BaSn<sub>2</sub>F<sub>5</sub>I [Pmma], neutral vacant I site, 36-atom supercell, referenced to the pure elements / r²SCAN / energy of formation: 3.30 eV
AuSn<sub>4</sub>Sb<sub>3</sub> [Pmn2<sub>1</sub>] / r²SCAN+SOC / theoretical bandgap energy: 0.00 eV
Au<sub>2</sub>CuSn<sub>4</sub> [C2/m], (1 1 0)-oriented surface, 11.6 Å slab / HSE (remark: doubtful: it includes the strain energy of another functional's geometry) / surface energy σ: 0.69 J m⁻²
Fe<sub>5</sub>Al<sub>8</sub> [I-43m], Tl incorporated on the Al sublattice (12-fold site), on 1 of 16 sublattice sites / GGA-PBEsol / energy of substitution: 2.46 eV
Cd<sub>2</sub>ZnS<sub>2</sub>Te [Imm2], (1 0 0)-oriented surface, 8.3 Å slab / GGA-PBEsol / electron affinity (EA): 4.06 eV
Y<sub>2</sub>Si<sub>3</sub> [C2/m] / vdW-DF-cx / theoretical bandgap energy: 0.00 eV
MoAlSb [I4mm], (1 0 0)-oriented surface, 8.6 Å slab / r²SCAN / average nearest-neighbor distance: 2.737 Å / z<sub>max</sub> − z<sub>min</sub> of the slab's atomic positions: 7.051 Å / minimum atomic pair distance r<sub>min</sub>: 2.631 Å
HfCl2Br2 [P2/c] / HSE06+D3(BJ) / theoretical bandgap energy: 4.45 eV
TiMoSn [I4/mmm], (110) surface, 6.7 Å film / GGA-PBEsol / work function: 4.45 eV
TaNbO5 [P2/m], Cl substituting for O (site 4 of 6), 1 in 20 / GW (G0W0 from r²SCAN) / theoretical widest band gap in the vicinity of the Fermi level: 1.768 eV / theoretical energy gap between occupied and unoccupied states: 1.024 eV
BaAu8Cu4 [C2/m], In substituting for Au (14-fold site), 1 in 16 / GGA-PBEsol / cell length a: 10.58 Å / b-axis lattice constant: 9.158 Å / length of lattice vector c: 5.277 Å / average bond length at the dopant site (14 nearest neighbors): 3.009 Å / change in cell volume per atom: 0.970 %
CoCuInBi [Pmc2<sub>1</sub>], (1 1 0)-oriented surface, 9.7 Å slab / BEEF-vdW / work function: 4.29 eV
Ir<sub>2</sub>Pd<sub>2</sub>Co<sub>3</sub>NiSi<sub>4</sub> [Fmm2] / SevenNet-l3i5 (machine-learned potential) / shear sound speed (polycrystalline): 2.409 km/s / Debye temperature from elastic wave velocities: 347.9 K
Zn<sub>5</sub>SeTe<sub>4</sub> [I-4m2], (1 0 0)-oriented surface, 8.5 Å slab / r²SCAN / ionization potential (IP): 5.47 eV
InGaS2 [P63mc], sheet, 2 layers / r²SCAN+D3(BJ) / average nearest-neighbor distance: 2.429 Å / thickness between the outermost atoms: 12.89 Å / mean layer spacing: 7.999 Å
NaCu<sub>2</sub>H<sub>2</sub>Se<sub>2</sub>O<sub>10</sub> [C2/m], neutral vacant O site (site 2 of 4), 34 atoms/cell / B1WC / theoretical widest band gap in the vicinity of the Fermi level: 0.928 eV / theoretical energy gap between occupied and unoccupied states: 0.000 eV / net spin magnetic moment per cell: 2 μ_B / largest atomic spin magnetic moment: 0.550 μ_B
Zr4CN [F222] / SCAN / DOS within ~0.4 eV of E<sub>F</sub>: 0.531 states/eV per atom
YbCeSe<sub>3</sub> [Cmcm] / r²SCAN / DOS within ~0.2 eV of E<sub>F</sub>: 2.036 states/eV per atom
Sc3RhGa2 [P4/mmm], (110) surface, 9.3 Å film / HSE / DOS within ~0.2 eV of E<sub>F</sub>: 0.517 states/eV per atom
In<sub>2</sub>CoNiSb<sub>2</sub> [R3m], (11-20)-oriented surface, 4.3 Å slab / HSE / work function: 4.34 eV
YAgZrS<sub>4</sub> [Imma], As incorporated on the S sublattice (next to 1 Ag, 2 Y and 1 Zr), on 1 of 16 sublattice sites / HSE (remark: doubtful: it includes the strain energy of another functional's geometry) / energy of substitution: 3.15 eV
CaBiO<sub>2</sub>I [I4mm], (1 0 0)-oriented surface, 9.9 Å slab / LDA / ionization potential (IP): 4.51 eV
Cd<sub>5</sub>Pb<sub>3</sub>S<sub>2</sub>Se<sub>2</sub>Te<sub>4</sub> [Fmmm] / GGA-PBEsol / theoretical bandgap energy: 0.00 eV
Pu<sub>2</sub>Ni<sub>2</sub>Sn [P4/mbm], (1 0 0)-oriented surface, 7.0 Å slab / LDA (remark: not the ground state) / work function: 3.24 eV
Ir2Ni [Immm], (100) surface, 12.1 Å film / rev-vdW-DF2 / work function: 5.25 eV
Ba2RhCu2 [R-3m], Zn substituting for Cu, 1 in 14 / GGA-PBEsol / energy of substitution: -0.30 eV
Rh4NiPdZn6 [I4/mmm] / MACE-MPA-0 (machine-learned potential) / formation energy per atom: -0.41 eV/atom
Ni<sub>3</sub>Al [Pmmn], (1 0 0)-oriented surface, 4.0 Å slab / r²SCAN / surface energy σ: 2.07 J m⁻²
TiFeSi [Pnma], neutral vacant Fe site, 24 atoms/cell / HSEsol / DOS within ~0.4 eV of E<sub>F</sub>: 0.296 states/eV per atom
Pt6Cu5Sb [Immm], (001) surface, 11.9 Å film / HSE / work function: 5.04 eV
Ti<sub>2</sub>Al [P6<sub>3</sub>/mmc], neutral vacant Ti site (11-fold site), 36 atoms/cell / GGA-PBEsol / DOS within ~0.4 eV of E<sub>F</sub>: 1.120 states/eV per atom
HfTa<sub>2</sub>MoC<sub>4</sub> [C2/m], (0 1 0)-oriented surface, 4.7 Å slab / GGA-PBEsol / DOS within ~0.2 eV of E<sub>F</sub>: 0.625 states/eV per atom